amorphous-phase InGaZnO4, O atom (bonded to 2 In and 2 Zn; 3.37 Å from the defect) at an O vacancy (charge +2; the missing O was bonded to 2 In, 1 Ga and 1 Zn; nearest metals In at 2.3 Å, In at 2.3 Å, Zn at 2.5 Å, Ga at 2.9 Å and Ga at 3.2 Å) by r²SCAN (remark: not checked against measurements; a learned potential made the glass; without the cell's charged background, about 0.2 eV higher per unit of positive charge; with the core hole its sign may differ) => initial-state O 1s core-level binding energy shift relative to the O average in the defect-free film 0.70 eV, O 1s BE shift (initial state only, same atom, defective minus pristine) 0.12 eV